DFT results

We ran SevenNet-l3i5 (machine-learned potential) on Y3BiO4Se2 in Amm2 and found that its E_f is -2.52 eV/atom.